Computed values

PET-OMat-S (machine-learned potential) gives InAlSb2 (Cm) (-1% biaxial strain in the (100) plane) a volume per atom of 25.8 Å³ per atom.
DFT-LDA predicts that BTO (Amm2, orthorhombic) has a CBM effective mass of 0.81 m_e. In the lab, BaTiO3 (phase not stated) shows an electron mass of 10 m_e (smallest effective mass, slightly oxygen-deficient).
GGA-PBE gives Zn3InGaO6 (R3m) (-1.5% uniaxial strain along [0001]) a hole effective mass (harmonic mean over directions) of 0.931 m_e, a strain energy per atom of 1.546 meV atom⁻¹ and a uniaxial tensile stress (negative in compression) of -2.504 GPa.
GGA-PBEsol gives MoHfLi2O6 (R3, rhombohedral) (-1% uniaxial strain parallel to [0001]) a strain energy per atom of 0.722 meV atom⁻¹ and a uniaxial tensile stress (negative in compression) of -1.967 GPa.
SevenNet-l3i5 (machine-learned potential) predicts that Zn3Cu2O5 (R3m, rhombohedral) has a bulk modulus K of 127 GPa.
vdW-DF-cx gives alpha-titanium (P6_3/mmc, hexagonal) (remark: without LO-TO splitting) a maximum zone-center phonon frequency (no LO-TO splitting) of 193 cm⁻¹.
SevenNet-0 (machine-learned potential) gives FeCu2SiTe4 (Fmm2, orthorhombic) ((001) biaxial strain, ε = -1.6%) a strain energy per atom of 1.786 meV atom⁻¹ and an average in-plane stress (σ_xx + σ_yy)/2 (tensile > 0) of -0.704 GPa.
MACE-MPA-0+D3(BJ) (machine-learned potential) predicts that Zr3Sr2BaO9 (P4/mmm, tetragonal) has a volume per atom of 14.8 Å³ per atom.
PW91 gives nickeline (NiAs) (P63/mmc) a density of states within about 0.2 eV of the Fermi energy of 0.557 states/eV per atom and a Fermi-surface average of v_F of 5.449 10⁵ m/s.
GGA-PBE gives ZrPdP2 (P4/nmm, tetragonal) a computed E_gap of 0.00 eV.
PBE+D3(BJ) predicts that GeInSbSe4 (R3m) (on the lattice of GeBiSbSe4) has a mean nearest-neighbor separation of 2.682 Å and an average nearest-neighbor distance at the 3-coordinate In site of 2.641 Å.
r²SCAN gives Sr2Hf2O5Te (I422) (at 4 GPa) a CBM effective mass of 0.79 m_e.
GGA-PBEsol predicts that Zr2MgAs3Cl (P4/mmm, tetragonal) has an elastic stiffness constant C33 of 193.9 GPa, an elastic stiffness constant C44 of 27.77 GPa, a ν_VRH of 0.279, a v_L (polycrystal) of 5.317 km s⁻¹, a transverse elastic wave velocity in the polycrystal of 2.943 km s⁻¹ and a θ_D^el of 350.7 K.
GGA-PBE gives RuLiN (P6_3mc, hexagonal) (remark: without LO-TO splitting) a maximum zone-center phonon frequency (no LO-TO splitting) of 619 cm⁻¹.
SevenNet-l3i5 (machine-learned potential) gives Ge2BiSbS5 (R3m, rhombohedral) (remark: doubtful: it includes the strain energy of another functional's geometry) a ΔE_f of -0.23 eV per atom.
r²SCAN predicts that IrPtSi2 (Pmn2_1, orthorhombic) ((001) biaxial strain, ε = +1%) has a density of states within about 0.2 eV of the Fermi energy of 0.125 states/eV per atom.
GGA-PBE predicts that Ga2AsSb (Ima2) has a ΔE_f of -0.22 eV per atom.
GGA-PBE gives Ga8CuY2 (P4/mmm, tetragonal) (+1% strain along [100], no Poisson relaxation) a density of states within about 0.4 eV of the Fermi energy of 0.389 states/eV per atom, a strain energy per atom of 0.549 meV atom⁻¹ and a uniaxial tensile stress (negative in compression) of 1.048 GPa.
rSCAN predicts that AgInCu (I4mm, tetragonal) (remark: doubtful) has a Fermi-surface average of v_F of 12.35 10⁵ m/s.
MACE-MPA-0 (machine-learned potential) gives AlGa5P5As (Cm, monoclinic) an isotropic shear modulus μ (Hill approximation) of 33.48 GPa, an E_VRH of 87.10 GPa, a ν_VRH of 0.301, a Vickers hardness (empirical model) of 5.056 GPa, a v_L (polycrystal) of 5.456 km s⁻¹ and a transverse elastic wave velocity in the polycrystal of 2.912 km s⁻¹.
GLLB-SC gives zinc-blende CdTe (F-43m) (+1.2% uniaxial strain along [110]) a CBM effective mass of 0.08 m_e. As measured, unstrained CdTe (F-43m) has an electron mass of 0.11 m_e (298 K).
r²SCAN gives SnNb2O6 (P-3m1, trigonal) (under 4 GPa) a change in cell volume of -2.437 %.
PET-OMAD-S (machine-learned potential) gives MoCr3O12 (R-3, rhombohedral) an elastic stiffness constant C44 of 63.21 GPa, a ν_VRH of 0.049, a v_L (polycrystal) of 5.836 km s⁻¹, a transverse elastic wave velocity in the polycrystal of 4.020 km s⁻¹ and a θ_D^el of 588.2 K.
PET-OMat-S (machine-learned potential) gives ScNaN2I2 (P4/mbm, tetragonal) (remark: without LO-TO splitting) a maximum zone-center phonon frequency (no LO-TO splitting) of 1826 cm⁻¹.
vdW-DF-C09 predicts that NbBiNa2O6 (R3, rhombohedral) has a CBM effective mass of 0.74 m_e.
rVV10 gives Re2N (P6_3/mmc, hexagonal) (remark: doubtful: it includes the strain energy of another functional's geometry) a ΔE_f of 0.04 eV per atom. Experimentally, Re2N (phase not stated) has a formation enthalpy of 1 kcal/mol (298 K).
optB86b-vdW gives zinc germanium nitride (P-6m2, hexagonal) (remark: doubtful) a D(E_F) of 0.419 states/eV per atom.
MACE-MPA-0+D3(BJ) (machine-learned potential) gives Ti2ZrSr3O9 (P-3m1, trigonal) a bulk modulus K of 170 GPa.
r²SCAN predicts that L12 Ir3Ta (Pm-3m, cubic) has a density of states within about 0.2 eV of the Fermi energy of 0.315 states/eV per atom and a Fermi-surface average of v_F of 6.536 10⁵ m/s.
vdW-DF-C09 predicts that rhombohedral silver tantalate (R3c, rhombohedral) has a computed E_gap of 1.78 eV.
PET-OMat-S (machine-learned potential) gives Al2CuNi (P4/mmm, tetragonal) (+2% uniaxial strain parallel to [001]) a volume per atom of 12.6 Å³ per atom.
GGA-PBE gives GaSc2N3 (P6_3/mmc, hexagonal) a volume per atom of 12.9 Å³ per atom.